Computed values

| Crystal | Space group | System | Theory | Remark | Result |
|---|---|---|---|---|---|
| Al3CuCo | R3m | neutral vacant aluminum site (next to 9 Al and 3 Cu), supercell of 35 atoms | PBEsol | - | mean radial displacement of the defect's first coordination shell (positive outward) -0.036 Å; max. displacement of host atoms 0.068 Å |
| Cu5Ni6Ta | P2/m | neutral antisite copper on the nickel sublattice (next to 7 Cu, 4 Ni and 1 Ta), supercell of 24 atoms | r2SCAN | - | mean radial displacement of the defect's first coordination shell (positive outward) 0.011 Å; max. displacement of host atoms 0.064 Å |
| NiSr2H5 | I4mm | neutral vacant strontium site, supercell of 32 atoms | r2SCAN | - | mean radial displacement of the defect's first coordination shell (positive outward) 0.134 Å; max. displacement of host atoms 0.305 Å |
| Zn2Sc2O5 | R3m | neutral antisite zinc on the scandium sublattice (5-fold site), supercell of 36 atoms | r2SCAN | - | mean radial displacement of the defect's first coordination shell (positive outward) 0.002 Å; max. displacement of host atoms 0.065 Å |
| CsRbK2Cl4 | P2/m | neutral K vacancy (site 2 of 2), 32-atom cell | r2SCAN | - | mean radial displacement of the defect's first coordination shell (positive outward) 0.170 Å; max. displacement of host atoms 0.189 Å |
| Sn2Cu2Au3Ag | Pm | neutral vacant silver site, supercell of 32 atoms | r2SCAN | - | mean radial displacement of the defect's first coordination shell (positive outward) -0.123 Å; max. displacement of host atoms 0.347 Å |
| TiHf3Se8 | P-3m1 | neutral vacant selenium site (site 3 of 4), supercell of 36 atoms | r2SCAN+D3(BJ) | - | mean radial displacement of the defect's first coordination shell (positive outward) 0.371 Å; max. displacement of host atoms 0.398 Å |
| Ru2MoNb3 | P4/mmm | neutral antisite ruthenium on the niobium sublattice (14-fold site), supercell of 24 atoms | r2SCAN | - | mean radial displacement of the defect's first coordination shell (positive outward) 0.004 Å; max. displacement of host atoms 0.302 Å |
| Ge3Si5C6 | Cm | neutral vacant silicon site (site 4 of 5), supercell of 42 atoms | r2SCAN | doubtful: the result may have an error that comes from the set-up or the analysis | mean radial displacement of the defect's first coordination shell (positive outward) 0.366 Å |
| Bi2SrLi4 | R-3m | neutral vacant lithium site (6-fold site), supercell of 49 atoms | r2SCAN | - | mean radial displacement of the defect's first coordination shell (positive outward) -0.119 Å; max. displacement of host atoms 0.254 Å |
| Bi2CuTi4 | C2/c | neutral antisite titanium on the bismuth sublattice, supercell of 28 atoms | r2SCAN | - | mean radial displacement of the defect's first coordination shell (positive outward) -0.128 Å; max. displacement of host atoms 0.462 Å |
| VHf2S3Se3 | P1 | neutral vacant hafnium site (next to 3 S and 3 Se), supercell of 36 atoms | rVV10 | - | mean radial displacement of the defect's first coordination shell (positive outward) 0.018 Å; max. displacement of host atoms 0.403 Å |
| Mg3Pt2Au | P4/mmm | neutral Mg-on-Au antisite, 54-atom cell | r2SCAN | - | mean radial displacement of the defect's first coordination shell (positive outward) 0.018 Å; max. displacement of host atoms 0.130 Å |
| Cd3Pb3S5Se | P1 | neutral antisite lead on the sulfur sublattice (site 3 of 5), supercell of 24 atoms | r2SCAN | - | mean radial displacement of the defect's first coordination shell (positive outward) 0.116 Å; max. displacement of host atoms 0.271 Å |
| Sn4AgIr3Sr2 | P-4m2 | neutral antisite silver on the tin sublattice (site 1 of 3), supercell of 30 atoms | r2SCAN | - | mean radial displacement of the defect's first coordination shell (positive outward) 0.063 Å; max. displacement of host atoms 0.078 Å |
| SnSi4 | Imma | neutral vacant silicon site (site 4 of 4), supercell of 50 atoms | r2SCAN | - | mean radial displacement of the defect's first coordination shell (positive outward) -0.319 Å; max. displacement of host atoms 0.491 Å |
| SnGaMg5 | P4/mmm | neutral antisite gallium on the tin sublattice, supercell of 28 atoms | r2SCAN | - | mean radial displacement of the defect's first coordination shell (positive outward) -0.070 Å; max. displacement of host atoms 0.113 Å |
| Bi2CuY6 | P31m | neutral antisite copper on the yttrium sublattice (14-fold site), supercell of 27 atoms | r2SCAN | - | mean radial displacement of the defect's first coordination shell (positive outward) -0.046 Å; max. displacement of host atoms 0.218 Å |
| ScY3La3Se8 | R-3m | neutral vacant selenium site (5-fold site), supercell of 30 atoms | r2SCAN | - | mean radial displacement of the defect's first coordination shell (positive outward) -0.018 Å; max. displacement of host atoms 0.072 Å |
| Fr2AsP2 | Fmmm | neutral vacant francium site (8-fold site), supercell of 30 atoms | r2SCAN | - | mean radial displacement of the defect's first coordination shell (positive outward) 0.072 Å; max. displacement of host atoms 0.215 Å |
| In6N5As | Cm | neutral antisite arsenic on the nitrogen sublattice (site 2 of 3), supercell of 36 atoms | r2SCAN | - | mean radial displacement of the defect's first coordination shell (positive outward) 0.323 Å; max. displacement of host atoms 0.389 Å |
| Pt2Mo3W3 | P-4m2 | neutral vacant platinum site (next to 8 Mo and 4 W), supercell of 32 atoms | r2SCAN | - | mean radial displacement of the defect's first coordination shell (positive outward) -0.044 Å; max. displacement of host atoms 0.069 Å |
| PdCu2SiTe4 | I-42m | neutral vacant silicon site, supercell of 32 atoms | r2SCAN | - | mean radial displacement of the defect's first coordination shell (positive outward) -0.097 Å; max. displacement of host atoms 0.127 Å |
| Ni7Zr4Ge6 | Im-3m | neutral vacant zirconium site, supercell of 34 atoms | r2SCAN | - | mean radial displacement of the defect's first coordination shell (positive outward) -0.071 Å; max. displacement of host atoms 0.122 Å |